CsRa2Cr2F11 (space group I4/mmm); r²SCAN+U; n-type DOS effective mass: 4.7 m0; Nc at 300 K: 2.6e+20 cm^-3; energy of the next same-spin conduction band above the lowest conduction band: 0.21 eV; effective hole mass for density of states calculations: 29 m0; Nv at 300 K: 4e+21 cm^-3; valence-band separation Ev1 − Ev2 within the VBM spin channel: 0.00 eV
RaO (space group Fm-3m); r2SCAN meta-GGA; n-type DOS effective mass: 1.2 m0; Nc at 300 K: 3.2e+19 cm^-3; energy offset of the second conduction band from the first: 3.77 eV; hole effective mass: 0.94 m0; effective hole mass for density of states calculations: 3.4 m0; Nv at 300 K: 1.6e+20 cm^-3
orthorhombic Bi₂MoO₆; r2SCAN meta-GGA; n-type DOS effective mass: 3.2 m0; Nc at 300 K: 1.4e+20 cm^-3; energy offset of the second conduction band from the first: 0.00 eV; hole effective mass: 3.6 m0; effective hole mass for density of states calculations: 3.2 m0; Nv at 300 K: 1.5e+20 cm^-3
Cu₂MnGeTe₂S₂ (space group C2, #5); r2SCAN meta-GGA; n-type DOS effective mass: 0.29 m0; Nc at 300 K: 4e+18 cm^-3; energy of the next same-spin conduction band above the lowest conduction band: 0.78 eV; hole effective mass: 1.2 m0; effective hole mass for density of states calculations: 2.1 m0; Nv at 300 K: 7.7e+19 cm^-3
C₉H₁₁FN₆O₂ (space group P1̄, #2); r²SCAN+rVV10; n-type DOS effective mass: 4.3 m0; Nc at 300 K: 2.3e+20 cm^-3; energy offset of the second conduction band from the first: 0.00 eV; hole effective mass: 14 m0; effective hole mass for density of states calculations: 9.5 m0; Nv at 300 K: 7.3e+20 cm^-3
Na₂LiMnBr₆ (space group P1, #1); r²SCAN+U+rVV10; n-type DOS effective mass: 6.2 m0; Nc at 300 K: 3.9e+20 cm^-3; energy of the next same-spin conduction band above the lowest conduction band: 4.93 eV; separation between Ec↑ and Ec↓: 2.96 eV; hole effective mass: 2.5 m0; effective hole mass for density of states calculations: 2.0 m0
La₃Cr₂CmV₂O₁₂ (space group Pmm2, #25); r²SCAN+U; n-type DOS effective mass: 2.9 m0; Nc at 300 K: 1.3e+20 cm^-3; energy of the next same-spin conduction band above the lowest conduction band: 0.26 eV; hole effective mass: 6.7 m0; effective hole mass for density of states calculations: 5.7 m0; Nv at 300 K: 3.4e+20 cm^-3
C38H34Br2P2Pd (space group P-1); r²SCAN+rVV10; n-type DOS effective mass: 7.4 m0; Nc at 300 K: 5e+20 cm^-3; energy offset of the second conduction band from the first: 0.83 eV; hole effective mass: 42 m0; effective hole mass for density of states calculations: 11 m0; Nv at 300 K: 8.7e+20 cm^-3
TlYCrBr₆ (space group C2, #5); r²SCAN+U+rVV10; n-type DOS effective mass: 8.4 m0; Nc at 300 K: 6.1e+20 cm^-3; energy of the next same-spin conduction band above the lowest conduction band: 1.47 eV; separation between Ec↑ and Ec↓: 1.42 eV; hole effective mass: 5.4 m0; effective hole mass for density of states calculations: 5.4 m0
PrAlH₆ (space group R3̄m, #166); r2SCAN meta-GGA; n-type DOS effective mass: 0.39 m0; Nc at 300 K: 6e+18 cm^-3; energy offset of the second conduction band from the first: 1.28 eV; hole effective mass: 0.80 m0; effective hole mass for density of states calculations: 2.2 m0; Nv at 300 K: 8.4e+19 cm^-3
Li₄PtGeO₆ (space group C2, #5); r2SCAN meta-GGA; n-type DOS effective mass: 6.1 m0; Nc at 300 K: 3.8e+20 cm^-3; energy offset of the second conduction band from the first: 0.18 eV; hole effective mass: 3.1 m0; effective hole mass for density of states calculations: 3.2 m0; Nv at 300 K: 1.4e+20 cm^-3
SrAgScSe2S (space group Cmcm); r2SCAN meta-GGA; n-type DOS effective mass: 0.94 m0; Nc at 300 K: 2.3e+19 cm^-3; energy offset of the second conduction band from the first: 0.06 eV; hole effective mass: 0.61 m0; effective hole mass for density of states calculations: 0.70 m0; Nv at 300 K: 1.5e+19 cm^-3
Pu(SeO₃)₂ (space group P2₁/c, #14); r2SCAN meta-GGA; n-type DOS effective mass: 12 m0; Nc at 300 K: 1.1e+21 cm^-3; energy of the next same-spin conduction band above the lowest conduction band: 0.00 eV; separation between Ec↑ and Ec↓: 1.03 eV; hole effective mass: 8.5 m0; effective hole mass for density of states calculations: 7.7 m0
PbBi₂S₄ (space group Pnma, #62); r²SCAN+rVV10; n-type DOS effective mass: 0.43 m0; Nc at 300 K: 7.1e+18 cm^-3; energy offset of the second conduction band from the first: 0.00 eV; hole effective mass: 0.68 m0; effective hole mass for density of states calculations: 1.7 m0; Nv at 300 K: 5.6e+19 cm^-3
Hf3O3N2 (space group Cm); r2SCAN meta-GGA; n-type DOS effective mass: 1.7 m0; Nc at 300 K: 5.8e+19 cm^-3; energy offset of the second conduction band from the first: 0.04 eV; hole effective mass: 1.5 m0; effective hole mass for density of states calculations: 6.0 m0; Nv at 300 K: 3.7e+20 cm^-3
Ba3W2O9 (space group R-3c); r2SCAN meta-GGA; n-type DOS effective mass: 9.7 m0; Nc at 300 K: 7.6e+20 cm^-3; energy offset of the second conduction band from the first: 0.00 eV; hole effective mass: 5.1 m0; effective hole mass for density of states calculations: 4.7 m0; Nv at 300 K: 2.6e+20 cm^-3
CsCrVI₆ (space group P312, #149); r²SCAN+U+rVV10; n-type DOS effective mass: 7.8 m0; Nc at 300 K: 5.4e+20 cm^-3; energy of the next same-spin conduction band above the lowest conduction band: 0.01 eV; separation between Ec↑ and Ec↓: 1.87 eV; hole effective mass: 20 m0; effective hole mass for density of states calculations: 9.4 m0
C₈H₁₁NO₃S₂ (space group P1̄, #2); r²SCAN+rVV10; n-type DOS effective mass: 6.6 m0; Nc at 300 K: 4.3e+20 cm^-3; energy offset of the second conduction band from the first: 0.02 eV; hole effective mass: 3.2 m0; effective hole mass for density of states calculations: 5.2 m0; Nv at 300 K: 3e+20 cm^-3
ordered Mg₀.₅Cd₀.₅Se (space group Pmn2₁, #31); r²SCAN+rVV10; n-type DOS effective mass: 0.15 m0; Nc at 300 K: 1.5e+18 cm^-3; energy offset of the second conduction band from the first: 1.30 eV; hole effective mass: 0.72 m0; effective hole mass for density of states calculations: 2.0 m0; Nv at 300 K: 7e+19 cm^-3
RbLuFeO₃ (space group Cmcm, #63); r²SCAN+U; n-type DOS effective mass: 0.53 m0; Nc at 300 K: 9.7e+18 cm^-3; energy of the next same-spin conduction band above the lowest conduction band: 0.21 eV; hole effective mass: 2.7 m0; effective hole mass for density of states calculations: 4.8 m0; Nv at 300 K: 2.6e+20 cm^-3
BaTe (space group P6₃/mmc, #194); r²SCAN+rVV10; n-type DOS effective mass: 1.1 m0; Nc at 300 K: 3e+19 cm^-3; energy offset of the second conduction band from the first: 1.24 eV; hole effective mass: 0.72 m0; effective hole mass for density of states calculations: 1.1 m0; Nv at 300 K: 2.8e+19 cm^-3
Cs₃Ba₂PuO₆ (space group C2/m, #12); r2SCAN meta-GGA; n-type DOS effective mass: 24 m0; Nc at 300 K: 3e+21 cm^-3; energy of the next same-spin conduction band above the lowest conduction band: 0.39 eV; hole effective mass: 14 m0; effective hole mass for density of states calculations: 15 m0; Nv at 300 K: 1.4e+21 cm^-3
BiScS₂ (space group P1, #1); r²SCAN+rVV10; n-type DOS effective mass: 1.3 m0; Nc at 300 K: 3.7e+19 cm^-3; energy offset of the second conduction band from the first: 0.35 eV; hole effective mass: 0.25 m0; effective hole mass for density of states calculations: 0.70 m0; Nv at 300 K: 1.5e+19 cm^-3
CsGdTeSe (space group P6₃mc, #186); r²SCAN+rVV10; n-type DOS effective mass: 0.97 m0; Nc at 300 K: 2.4e+19 cm^-3; energy of the next same-spin conduction band above the lowest conduction band: 0.00 eV; hole effective mass: 0.87 m0; effective hole mass for density of states calculations: 2.9 m0; Nv at 300 K: 1.2e+20 cm^-3
LiTlZrCl₆ (space group P3̄1c, #163); r²SCAN+rVV10; n-type DOS effective mass: 3.7 m0; Nc at 300 K: 1.8e+20 cm^-3; energy offset of the second conduction band from the first: 0.05 eV; hole effective mass: 0.84 m0; effective hole mass for density of states calculations: 0.82 m0; Nv at 300 K: 1.8e+19 cm^-3
Cs₂RbTl₃Br₆ (space group C2/m, #12); r²SCAN+rVV10; n-type DOS effective mass: 0.48 m0; Nc at 300 K: 8.2e+18 cm^-3; energy offset of the second conduction band from the first: 0.56 eV; hole effective mass: 3.0 m0; effective hole mass for density of states calculations: 6.6 m0; Nv at 300 K: 4.2e+20 cm^-3
Ca₄P₆O₁₉ (space group P1̄, #2); r2SCAN meta-GGA; n-type DOS effective mass: 0.53 m0; Nc at 300 K: 9.6e+18 cm^-3; energy offset of the second conduction band from the first: 0.89 eV; hole effective mass: 43 m0; effective hole mass for density of states calculations: 16 m0; Nv at 300 K: 1.6e+21 cm^-3
Cs₂K₃TlF₆ (space group C2/m, #12); r2SCAN meta-GGA; n-type DOS effective mass: 5.4 m0; Nc at 300 K: 3.2e+20 cm^-3; energy offset of the second conduction band from the first: 0.76 eV; hole effective mass: 7.5 m0; effective hole mass for density of states calculations: 8.3 m0; Nv at 300 K: 6e+20 cm^-3
NiSiF₆·6H₂O (space group R3̄, #148); r²SCAN+U+rVV10; n-type DOS effective mass: 33 m0; Nc at 300 K: 4.8e+21 cm^-3; energy of the next same-spin conduction band above the lowest conduction band: 0.00 eV; separation between Ec↑ and Ec↓: 0.20 eV; hole effective mass: 12 m0; effective hole mass for density of states calculations: 12 m0
NiPtO3 (space group R-3); r²SCAN+U; n-type DOS effective mass: 8.0 m0; Nc at 300 K: 5.7e+20 cm^-3; energy of the next same-spin conduction band above the lowest conduction band: 0.01 eV; hole effective mass: 9.7 m0; effective hole mass for density of states calculations: 16 m0; Nv at 300 K: 1.7e+21 cm^-3
Rb₃PbHg₂F₉ (space group P3̄m1, #164); r2SCAN meta-GGA; n-type DOS effective mass: 0.42 m0; Nc at 300 K: 6.9e+18 cm^-3; energy offset of the second conduction band from the first: 2.57 eV; hole effective mass: 0.83 m0; effective hole mass for density of states calculations: 1.3 m0; Nv at 300 K: 3.7e+19 cm^-3
CuCoGeS₄ (space group Imma, #74); r2SCAN meta-GGA; n-type DOS effective mass: 0.46 m0; Nc at 300 K: 7.8e+18 cm^-3; energy offset of the second conduction band from the first: 0.50 eV; hole effective mass: 1.2 m0; effective hole mass for density of states calculations: 2.6 m0; Nv at 300 K: 1e+20 cm^-3